ZrIr2Pd (P4/mmm) | DFT (r2SCAN) | softest optical mode frequency at q = 0 (negative if unstable): 122.8 1/cm | phonon-limited basal-plane resistivity at 300 K: 11.01 μΩ cm | phonon-limited electrical resistivity ρ$_{c}$ at 300 K: 12.83 μΩ cm | electron-phonon mass enhancement parameter λ: 0.309 | electron mean free path (EMFP) at 300 K: 9.708 nm
La$_{2}$Pt$_{2}$Zn (No. 71) | DFT (PBEsol) | mean density of states in a window of roughly ±0.2 eV centred on E$_{F}$: 0.705 states/eV per atom | Hill shear modulus: 30.84 GPa | Young's modulus (Voigt–Reuss–Hill average): 84.13 GPa | Poisson's ratio (Hill): 0.364 | longitudinal wave velocity of the polycrystalline aggregate: 3.613 km/s | polycrystalline shear wave velocity: 1.670 km/s
Zr$_{3}$Ti$_{2}$NbN$_{6}$ (No. 12) | DFT (r2SCAN) | ρ: 6.832 g/cm3 | mean distance to the closest neighbouring atom: 2.194 Å | lattice parameter a: 9.952 Å | b-axis lattice constant: 4.464 Å | length of lattice vector c: 6.301 Å | conventional unit cell angle β: 108.4 degrees
Cs4BaSr3As2Sb2 (Fmm2) | DFT (r2SCAN) | largest normal-mode wavenumber at the simulation cell's Brillouin-zone center: 149.2 1/cm | mixing energy relative to Cs$_{2}$Sr$_{2}$AsSb and Cs$_{2}$Ba$_{2}$AsSb in the P4mm structure: 4.084 meV/atom
HfTiZr$_{2}$S$_{2}$Se$_{6}$ (No. 1) | r²SCAN+D3(BJ) | B$_{0}$: 36 GPa
KNaSnPbBr6 (R3) | DFT (PBEsol) | polycrystalline shear wave velocity: 1.095 km/s | Debye temperature from elastic constants: 112.8 K
TiPt$_{2}$S$_{2}$Se$_{4}$ (No. 156), at 1 GPa | DFT (LDA) | cell volume per atom: 18.7 A^3/atom
GaSe (C2/m) | HSE06+D3(BJ) | calculated energy gap: 2.11 eV [experiment: GaSe (phase not stated): band gap 2.13 eV (low temperature, exciton energy plus binding energy, exciton spectroscopy)]
V5Pd (Cmmm), at 3 GPa | DFT (r2SCAN) | lattice parameter a: 4.355 Å | b-axis lattice constant: 12.22 Å | length of lattice vector c: 2.985 Å | ρ: 7.550 g/cm3 | mean distance to the closest neighbouring atom: 2.487 Å | min. Pd–1NN distance: 2.625 Å
Hf$_{2}$SnPtTe$_{8}$ (No. 156) | DFT (r2SCAN) | mean density of states in a window of roughly ±0.4 eV centred on E$_{F}$: 0.268 states/eV per atom
HfRhPt (No. 44), cell parameters taken from TaRhPt | LDA (VWN) | calculated energy gap: 0.00 eV
PdPbF$_{6}$ (No. 148), under biaxial strain of +2% in the (0001) plane, other dimensions fixed | DFT (PBEsol) | softest optical mode frequency at q = 0 (negative if unstable): 78.75 1/cm | average high-frequency dielectric constant: 3.979 | mean long-wavelength refractive index: 1.995
Be$_{3}$Hg$_{2}$ZnS$_{6}$ (No. 156), biaxial ε$_{∥}$ = -1.2%, (0001) plane | DFT (r2SCAN) (remark: without LO-TO splitting) | highest-frequency Γ mode without LO–TO splitting: 650 1/cm
HfZrGe2As2 (P4mm) | DFT (r2SCAN) | cell volume per atom: 18.7 A^3/atom
ZnAgRhH6 (F-43m) | PET-OMAD-S (machine-learned potential) | softest optical mode frequency at q = 0 (negative if unstable): -498.9 1/cm
YTaN$_{2}$ (No. 194) | TM | formation energy from the elements: -1.56 eV atom⁻¹
TiNi$_{5}$Sb (No. 123) | SG4 | mean density of states in a window of roughly ±0.2 eV centred on E$_{F}$: 0.638 states/eV per atom
Sb$_{3}$Se$_{2}$ (No. 166), biaxial ε$_{∥}$ = -1.2%, (0001) plane | DFT (r2SCAN) | lattice parameter a: 4.053 Å | length of lattice vector c: 29.78 Å | ρ: 6.153 g/cm3 | mean distance to the closest neighbouring atom: 2.860 Å | min. Se–1NN distance: 2.865 Å | maximum first-shell bond length around selenium: 3.419 Å
PtGaGe (F-43m) | DFT (r2SCAN) (remark: doubtful) | mean density of states in a window of roughly ±0.4 eV centred on E$_{F}$: 0.336 states/eV per atom
GeSi$_{3}$ (No. 63), biaxial ε$_{∥}$ = -2.25%, (001) plane | DFT (r2SCAN) | strain energy E$_{s}$: 14.33 meV/atom | ⟨σ$_{∥}$⟩ (tension positive): -4.991 GPa
Zr3Pt2NiGa3 (P-62m) | DFT (PBEsol) | B$_{0}$: 167 GPa
TaRhGe (No. 216) | DFT (r2SCAN) | calculated energy gap: 1.31 eV
PbFCl-type SrFI | DFT (r2SCAN) | ρ: 4.679 g/cm3 | mean distance to the closest neighbouring atom: 2.817 Å | lattice parameter a: 4.258 Å | average Sr-site bond length (4 nearest neighbors): 2.514 Å [experiment: a = 4.253, c = 8.833 Å (PbFCl type)]
Pb$_{3}$CdSe$_{3}$Te (No. 160) | optB88-vdW | c$_{13}$: 34.93 GPa | c$_{33}$: 67.57 GPa | c$_{44}$: 24.53 GPa | Poisson's ratio (Hill): 0.322 | longitudinal wave velocity of the polycrystalline aggregate: 3.069 km/s | polycrystalline shear wave velocity: 1.574 km/s
AlGaP2 (P-4m2), 4 + 4 superlattice | PET-OMat-S+D3(BJ) (machine-learned potential) | cell volume per atom: 20.2 A^3/atom
Ti$_{2}$Sn$_{3}$S$_{10}$ (No. 164) | optB88-vdW | directionally averaged hole effective mass (harmonic mean): 1.129 m_e
HfTiZnIn (P4mm) | PET-OMat-S (machine-learned potential) | cell volume per atom: 18.7 A^3/atom
TiCu$_{3}$ (No. 123) | BEEF-vdW | cell volume per atom: 13.4 A^3/atom
LiSr$_{2}$AgO$_{4}$ (No. 123), uniaxial strain ε = -3% along [001] | MACE-MPA-0+D3(BJ) (machine-learned potential) | strain energy E$_{s}$: 6.106 meV/atom | uniaxial normal stress (compression negative): -4.649 GPa
ZrSHCl (No. 160) | DFT (LDA) | formation energy from the elements: -1.57 eV atom⁻¹
LiTaIrAl (F-43m) | r²SCAN+D3(BJ) | m$_{e}$*: 0.33 m_e
Bi2O2S (Pnnm), -0.5% uniaxial strain along [001] | hybrid DFT (HSE06) | softest optical mode frequency at q = 0 (negative if unstable): 18.32 1/cm